Computed values

Crystal; Case; Theory; Remark; Result
oxo-transfer reaction IrCl(CO)2 + N2O → IrOCl(CO)2 + N2 in the gas phase; -; transition-state theory with Eckart tunneling on CCSD(T)//ωB97X-D3(BJ); "the same calculation in ωB97M-V missed its lab check on rates; part of the path wasn't followed, so the barrier may be higher; needs a change of spin, so may be far slower; strong spin-orbit coupling is left out; a far lower saddle may exist; its basis overbinds saddles with such heavy atoms, so the barrier is probably too low"; "log10 of the high-pressure-limit rate constant (cm³ molecule⁻¹ s⁻¹) for the singlet pathway at 100 °C -23.7; log10 of the high-pressure-limit rate constant (cm³ molecule⁻¹ s⁻¹) for the singlet pathway at 200 °C -21.4; log10 of the high-pressure-limit rate constant (cm³ molecule⁻¹ s⁻¹) for the singlet pathway at 300 °C -19.9; log10 of the high-pressure-limit rate constant (cm³ molecule⁻¹ s⁻¹) for the singlet pathway at 400 °C -18.8"
tetragonal (P42/nmc) ZrO2 with uncompensated vacancies on 1.56% of the O sites; clamped to the polar phase's (001) plane at -2% biaxial strain, in its own lowest orientation, Zr32O63 cell; r²SCAN; the same calculation in r2SCAN+rVV10 missed its lab check; ΔE relative to the polar Pca2_1 film 18.3 meV per formula unit
reaction of SiBr3I with HI to form SiBr2I2 and HBr in the gas phase; -; ωB97X-D3(BJ); -; "d(Si–I) of the new bond in the first product 2.39 Å; Mayer bond index for the Si-I bond formed in the first product 1.24; net atomic charge of Si in the first product by Hirshfeld partitioning 0.20 e; H-Br bond length in the second product (bond formed by the reaction) 1.42 Å; Mayer bond order of the new H-Br bond in the second product 0.99"
individual Mn adatom on Rh(111) at +3% (tensile) in-plane biaxial strain; -; GGA-PBEsol; -; "shortest adatom–Rh bond length at the saddle point of the hop with the lowest activation energy 2.36 Å; transition-state height above the clean surface's topmost atom, for the lowest-barrier hop 1.82 Å; Bader charge in the transition state (TS) of the easiest hop 0.61 e; adatom spin moment magnitude (Hirshfeld) at the lowest-barrier hopping saddle point 4.20 μ_B"
hydrogen interstitial (H_i) in amorphous In-Si oxide with In:Si = 5:1; charge +1, as a hydroxyl whose O is bonded to In at 2.23 Å, In at 2.31 Å, In at 2.44 Å, with the next O 2.5 Å from H; r²SCAN; "a learned potential made the glass; this method's wavenumbers just missed their lab check"; "calculated harmonic O-H stretch frequency 3701 cm⁻¹; d_O-H 0.969 Å; Bader charge on H 0.58 e"
O diffusion along the coincidence interface of Cu(111) with C-terminated 3C-SiC(-1-1-1); matched at 13:9 surface cells, rotated by 13.9°, SiC strained by -1.4% and -1.4%; RPBE; "the same calculation in r2SCAN missed its lab check; an idealized interface"; "energy difference between substitutional O and the most stable state of O there 0.00 eV; ΔE(O_i) relative to the most stable O state there 0.20 eV"
reaction of Ga(C2H5)2Cl with HCl to form Ga(C2H5)Cl2 and C2H6 in the gas phase; -; PBE0-D3(BJ)//ωB97X-D3(BJ); the same calculation in ωB97M-V missed its lab check on activation energies; singlet TS enthalpy relative to isolated reactants (T = 298 K) 18.8 kJ/mol
CdTe (space group F-43m) doped with 9.0×10²⁰ cm⁻³ Li occupying 6.25% of the Cd sublattice; periodic array of neutral dopants, at the undoped r2SCAN+rVV10 lattice, no spin-orbit coupling; TASK on r²SCAN geometries; not checked against measurements; impurity scattering potential for holes (rms matrix element times cell volume) at q = 0.68 Å⁻¹ and 0.19 eV from the valence band edge 23 eV Å³
a bilayer of ZrSSe (Se-Zr-S from the bottom) on GaSe in AbbA BaC stacking; sites lettered from the bottom, anions in capitals, strained to a common lattice; rev-vdW-DF2 with spin-orbit coupling; not checked against measurements; calculated band gap E_g 0.55 eV
α-cristobalite SiO2(101) surface with 4.9 single silanol groups per nm²; "S atom (in CoHS; bonded to H and Co; accepting an H bond from O) of the adsorbed product of the step O-Co(C5H5)* + H2S → O-Co(SH)* + CpH (earlier: CoCp2 binds at O-H and loses Cp as CpH), coverage 0.61 per nm²"; r²SCAN ΔSCF on r²SCAN+rVV10 geometries; "not checked against measurements; the product may have lower forms"; "XPS chemical shift of S 2p3/2 vs. S bonded to 2 H in H2S(g) -2.33 eV; initial-state contribution to the S 2p3/2 core-level shift relative to S bonded to 2 H in gas-phase H2S -0.47 eV; screening term in ΔE_B(S 2p3/2) relative to S bound to 2 H in H2S(g) -1.86 eV"
a-InZnO (In:Zn = 1:3); "O atom (bonded to 3 In; 2.65 Å from the defect) at an O vacancy holding two H (charge 0; as two H on metals; the missing O was bonded to 1 In and 3 Zn; nearest metals In at 2.0 Å, Zn at 2.1 Å, Zn at 2.1 Å, Zn at 2.3 Å and In at 3.3 Å)"; r²SCAN; "not checked against measurements; a learned potential made the glass; with the core hole its sign may differ"; "initial-state O 1s core-level binding energy shift relative to the O average in the defect-free film -0.74 eV; initial-state oxygen 1s core-electron binding energy minus that of the same atom without the defect 0.06 eV"
bare copper (111) substrate; "band of the rock of CH3 bonded to N (the 2nd highest in wavenumber of 3 such; one mode per cell) at the reacting site after the step SiMe3(NMe2) → SiMe3* + NMe2*, 0.9 nm² cell"; r²SCAN+rVV10; "such values missed their lab check in r2SCAN+rVV10; the product may have lower forms"; "harmonic wavenumber 1126 cm⁻¹; harmonic frequency with H replaced by D 910 cm⁻¹"